Computed values

- diamond-cubic germanium, Siᵢ, electrically neutral: DFT (r2SCAN) on-site spring constant k_min of silicon in the most compliant direction 4.0 eV/Å², on-site IFC of Si (intermediate axis) 7.5 eV/Å², on-site IFC of Si (stiffest axis) 12.5 eV/Å²
- zinc-blende InAs (space group F-43m), Si on In's site, charge +1: DFT (r2SCAN) (remark: the host's gap nearly or wholly closes in this functional) isotropic on-site force constant of Si 10.4 eV/Å²
- zinc-blende GaP (space group F-43m), Si on P's site, charge -1: hybrid DFT (HSE06) isotropic on-site force constant of Si 14.6 eV/Å²
- rutile tin(IV) oxide, Si_{Sn}, electrically neutral: DFT (r2SCAN) on-site spring constant k_min of silicon in the most compliant direction 13.1 eV/Å², on-site IFC of Si (intermediate axis) 18.3 eV/Å², on-site IFC of Si (stiffest axis) 24.1 eV/Å²
- boron nitride (space group No. 216), Siᵢ, electrically neutral: hybrid DFT (HSE06) (remark: from a small supercell, whose images affect the defect strongly) on-site spring constant k_min of silicon in the most compliant direction 32.3 eV/Å², on-site IFC of Si (intermediate axis) 44.5 eV/Å², on-site IFC of Si (stiffest axis) 45.4 eV/Å²
- zinc-blende GaAs (space group F-43m), Si on Ga's site, charge +1: DFT-PBEsol isotropic on-site force constant of Si 11.5 eV/Å²
- zinc-blende indium monophosphide, Siᵢ, in the q = +2 charge state: DFT-PBEsol isotropic on-site force constant of Si 6.8 eV/Å²
- hexagonal gallium mononitride, Siᵢ, in the q = +4 charge state: DFT-PBEsol on-site spring constant k_min of silicon in the most compliant direction 25.6 eV/Å², on-site IFC of Si (intermediate axis) 26.0 eV/Å², on-site IFC of Si (stiffest axis) 38.1 eV/Å²
- α-aluminum(III) oxide, Si_{Al}, in the q = -1 charge state: DFT (r2SCAN) on-site spring constant k_min of silicon in the most compliant direction 9.2 eV/Å², on-site IFC of Si (intermediate axis) 13.8 eV/Å², on-site IFC of Si (stiffest axis) 15.6 eV/Å²
- zinc-blende boron monophosphide (space group No. 216), Siᵢ, electrically neutral: DFT-PBEsol (remark: from a small supercell, whose images affect the defect strongly) on-site spring constant k_min of silicon in the most compliant direction 8.3 eV/Å², on-site IFC of Si (intermediate axis) 14.3 eV/Å², on-site IFC of Si (stiffest axis) 30.1 eV/Å²